amorphous SiO2 with 4.1 OH per nm², band of the rock of CH2 bonded to C and Si (mixed with the rock of CH2 bonded to two C; the lower in wavenumber of 2 such; one mode per cell) at the reacting site after the step O-H* + Si(nPr)(OMe)3 → O-Si(nPr)(OMe)2* + MeOH, 1.5 nm² cell
functional: r²SCAN+rVV10
remark: one small patch, and a learned potential made the glass; the product may have lower forms; less sure, as it couples to atoms that were held
contribution of the assigned motion to the band: 51 %

Si(100)-2×1 saturated with one NH₂ and one H per dimer (NH₂ groups aligned on one side of the row), band of the Hf-Cl stretch of Cl bonded to Hf (mixed with the motion of the slab's own bonds; the lower in wavenumber of 2 such; one mode per cell) at the reacting site after the step N-H* + HfCl4 → N-HfCl3* + HCl, 1.2 nm² cell
functional: r²SCAN+rVV10
remark: the product may have lower forms; less sure, as it couples to atoms that were held
contribution of the assigned motion to the band: 56 %

(0001) surface of β-Si₃N₄ bearing 6.0 NH₂ and 6.0 NH per square nanometer, band of the bend of NH bonded to two Si (mixed with the umbrella of CH3 bonded to Si; one mode per cell) at the reacting site after the step N-H* + SiMe3(NMe2) → N-SiMe2(NMe2)* + CH4, 1.5 nm² cell
functional: r²SCAN+rVV10
remark: the product may have lower forms
contribution of the assigned motion to the band: 62 %